Computed values

1. Sr2LaNbO6 (C2/m): GGA-PBEsol hole mass (harmonic mean over directions) 3.201 m_e, shear modulus (Hill average) 46.23 GPa, Young's modulus (Hill average) 124.1 GPa, highest zone-centre vibration of the computed cell 747.6 cm⁻¹, Poisson's ratio (Hill average) 0.342, longitudinal speed of sound in a polycrystal 5.864 km/s
2. CsRbLiSb (P21/m): r2SCAN+rVV10 (remark: doubtful) hole mass (harmonic mean over directions) 2.054 m_e
3. Cs₂TeO₄ (I4/mmm): r2SCAN meta-GGA hole mass (harmonic mean over directions) 1.737 m_e
4. ScAl₄P₃Se₃ (Pmm2): r2SCAN+D3(BJ)-ATM hole mass (harmonic mean over directions) 0.852 m_e
5. BaSrPH (P6₃mc): mBJ (remark: doubtful) hole mass (harmonic mean over directions) 2.570 m_e
6. Al₃GaTe₂SeS (Cm): OFR2 hole mass (harmonic mean over directions) 0.589 m_e
7. Li2SrSnTe2Se2 (Fmm2): r2SCAN-L hole mass (harmonic mean over directions) 0.649 m_e
8. K₂MgGeSe₄ (I-42m): r2SCAN+D3(BJ) (remark: doubtful) hole mass (harmonic mean over directions) 1.264 m_e
9. ZnZrO₃ (R-3): GGA-PBEsol (remark: doubtful) hole mass (harmonic mean over directions) 1.700 m_e
10. Cs3K3TeS2Se3 (R3): DFT-LDA hole mass (harmonic mean over directions) 2.764 m_e
11. CsRbCdZnF₆ (F-43m): MS2 (remark: doubtful) hole mass (harmonic mean over directions) 1.062 m_e
12. SnPtO4 (I41md): GGA-PBEsol hole mass (harmonic mean over directions) 2.018 m_e